- alpha-ScO(OH) (Pnma): r2SCAN+rVV10 E_form -2.9 eV/atom [observed: ScO(OH) (orthorhombic): formation enthalpy = -1093.3 kJ/mol (298 K)]
- monoclinic Sr3Ge2N2 (P2_1/m): r2SCAN, with faces that a learned potential relaxed and DFT didn't 5 nm particle formation energy from slabs optimized with a machine learning potential rather than DFT -0.652 eV/atom
- monoclinic RhGeTe4 (C2/m): r2SCAN+rVV10 layer exfoliation energy 30.8 meV/Å²
- orthorhombic Mn2GaO4 (Imma): r2SCAN+U E_form -2.1 eV/atom
- tetragonal ordered Hf0.5Ti1.5As (I4mm): DFT-r2SCAN cell volume per atom 17 Å^3/atom
- GdIrSb (Pnma): r2SCAN+rVV10 (remark: the magnetic order is undecided) maximum local moment m_max 7.06 μ_B, volume magnetization μ_0M 0.00 T, Fermi-level spin polarization magnitude 0.00 %, energy change from FM to the most stable non-FM ordering -6 meV per magnetic atom
- monoclinic ZnBeSi2N4 (Pc): DFT-HSE06 theoretical E_g^dir 6.13 eV
- monoclinic In3Se4 (C2/m): r2SCAN+rVV10 theoretical band gap 1.3 eV [observed: In3Se4 (phase not stated): optical gap = 0.55 eV (approximate, self-doped n-type)]
- triclinic Mg2Ag6Ga3 (1-11) (P-1): DFT-r2SCAN surface energy 0.9 J m-2
- orthorhombic ZrAu3 (100) (Pmmn): DFT-PBEsol E_vac − E_F 4.7 eV
- trigonal Be35WSe36 (P3m1): DFT-r2SCAN cell volume per atom 17 Å^3/atom
- NbPdB (Cmcm): r2SCAN+rVV10 ρ 9.39 g/cc, signed distance to the hull of all other phases (positive above) 1 meV atom⁻¹, cohesion energy 6.50 eV/atom, density of states at the Fermi energy 0.43 per eV per atom
- monoclinic ordered CsLiPSe3 (C2/m): DFT-r2SCAN shear modulus of elasticity 6 GPa, Young's modulus 16 GPa
- tetragonal NdPt2AlSi (201) (P4/nmm): DFT-r2SCAN surface energy 1.4 J m-2
- orthorhombic iridium monosilicide (010): r2SCAN+rVV10 surface energy 2.4 J m-2
- tetragonal ZrSiO4 (zirconium orthosilicate) (I4_1/amd): DFT-r2SCAN shear modulus of elasticity 106 GPa, Young's modulus 276 GPa [observed: shear modulus = 108.92 GPa (zircon, single crystal, 298 K, Hill average from single-crystal elastic constants, ultrasonic pulse), Young's modulus = 195 GPa (zircon, ceramic, 298 K, monolithic, average of four samples, flexure load-deflection)]
- cubic PdAsTe (P2_13): DFT-r2SCAN shear modulus of elasticity 39 GPa, Young's modulus 104 GPa
- orthorhombic Ta3GaC (Cmcm), isolated Y impurity: DFT-r2SCAN enthalpy of solution of Y 0.59 eV, heat of solution of yttrium at its solubility limit 2.45 eV, misfit volume of Y 8.7 Å³
- tetragonal LaZn2PN4 (I-42m): DFT-HSE06 N_v*K* (electrons, HSE06) 1, HSE06 conduction-band effective mass in the light-mass direction 0.32 m_0, HSE06 electron effective mass along the heaviest direction 0.39 m_0, minimum same-k energy spacing from the lowest conduction band to the next near the conduction band minimum in HSE06 1.45 eV, assured N_v*K* for electrons (HSE06) 1, assured DOS mass m_d* for electrons from HSE06 0.33 m_0
- L11 PdPt: DFT-r2SCAN (remark: the magnetic order is undecided) maximum local moment m_max 0.40 μ_B, volume magnetization μ_0M 0.28 T, Fermi-level spin polarization magnitude 29 %, energy change from FM to the most stable non-FM ordering 3 meV per magnetic atom
- orthorhombic ThOsB4 (110) (Cmmm): r2SCAN+rVV10 E_vac − E_F 4.2 eV
- monoclinic MnIr2 (Cm): DFT-r2SCAN (remark: 45% if the elements aren't told apart) Wulff area ratio A_{hkl}/A_total for the dominant form 19 %
- delta-yttrium sesquisulfide: DFT-r2SCAN ε_∞ (r2SCAN) 5.95
- monoclinic CuCrTeO6 (Pc): r2SCAN+U E_form -1.3 eV/atom